First-principles data

Calculations on orthorhombic CdCl2 (space group Pnnm, No. 58) with r2SCAN+rVV10 yield a shear modulus of 15.4 GPa and a Young's modulus of 40.9 GPa.
With the Bethe-Salpeter equation (on r2SCAN's bands, from G0W0's gap), we obtain for cubic Ca(OH)F (space group P2_13, No. 198) (gap: G0W0) a theoretical photon energy of the first bright exciton (counted from G0W0's gap) of 8.05 eV.
With rev-vdW-DF2, we obtain for monoclinic Sn3F8 (space group P2_1/c, No. 14) a density of 4.82 g/cm³ and an energy above competing phases of 13 meV/atom.
Calculations on cubic Rh3Pb4Sn3 (space group Im-3m, No. 229) with DFT (r2SCAN) yield a formation energy of -0.16 eV/atom.
Calculations on tetragonal Mg4AgAu2Bi (space group P4/mmm, No. 123) with DFT (r2SCAN) yield a formation energy of -0.38 eV/atom.
Calculations on monoclinic Na3AsO2S2 (space group Cm, No. 8) with r2SCAN+rVV10 yield a formation energy of -1.39 eV/atom.
Calculations on Cd3Sb2S4Br4 (space group C2/m) with hybrid DFT (HSE06) yield a theoretical least direct gap of 2.27 eV.
Calculations on rhombohedral Pd3Tl2Te2 (space group R-3m, No. 166) with DFT (r2SCAN) yield a magnetic moment of 0.00 μB/atom.
Calculations on tetragonal Ba2TaNb4O9 (space group P4/mmm, No. 123) with DFT (r2SCAN) yield a volume of 13.4 Å³/atom.
With r2SCAN+rVV10, we obtain for TlBiTe2 (space group R-3m) a formation energy of -0.35 eV/atom.
Calculations on the (130) orthorhombic Cr3GeC surface (space group Cmcm, No. 63) with DFT-PBEsol yield a surface energy of 1.81 J/m2.
With DFT (r2SCAN), we obtain for rhombohedral Cs2KSbF6 (space group R3m, No. 160) a density of 4.24 g/cm³, an energy above competing phases of 58 meV/atom and a cohesive energy of 3.80 eV/atom.